| compound | space group | theory | result |
|---|---|---|---|
| CaCuGe | P-6m2 | r2SCAN meta-GGA | field gradient Vzz (Ca) -0.41 ×10²¹ V/m²; field gradient's asymmetry (Ca) 0.00; quadrupole coupling size (Ca) 0.405 MHz; highest NQR line (Ca) 0.087 MHz; field gradient Vzz (Cu) 9.08 ×10²¹ V/m²; field gradient's asymmetry (Cu) 0.00 |
| Al1 Fe2 La2 | #65 | r2SCAN meta-GGA | field gradient Vzz (Al) -2.77 ×10²¹ V/m²; field gradient's asymmetry (Al) 0.90; quadrupole coupling size (Al) 9.80 MHz; highest NQR line (Al) 2.63 MHz |
| CsMg(NH)(NH2) | Pnma | r2SCAN meta-GGA | field gradient Vzz (Cs) -12.4 ×10²¹ V/m²; field gradient's asymmetry (Cs) 0.11; quadrupole coupling size (Cs) 1.02 MHz; highest NQR line (Cs) 0.219 MHz; field gradient Vzz (Mg) 1.41 ×10²¹ V/m²; field gradient's asymmetry (Mg) 0.44 |
| yttrium oxide nitrate | #54 | r²SCAN+rVV10 | field gradient Vzz (Y) 6.50 ×10²¹ V/m²; field gradient's asymmetry (Y) 0.71; field gradient Vzz (N) 1.11 ×10²¹ V/m²; field gradient's asymmetry (N) 0.32; quadrupole coupling size (N) 0.549 MHz; highest NQR line (N) 0.456 MHz |